r²SCAN gives a dilute Cl solute in ZrTi7N8 [Fm-3m] a heat of solution of Cl on N's site of 0.45 eV, a heat of solution of Cl on N's site at saturation of 2.97 eV and a change of volume by one atom of Cl on N's site of 12.3 Å³.

r²SCAN gives dilute-limit Cl incorporation in orthorhombic Hf2BN [Cmcm, #63] a heat of solution of Cl on N's site of 1.00 eV, a heat of solution of Cl on N's site at saturation of 4.01 eV and a change of volume by one atom of Cl on N's site of 10.5 Å³.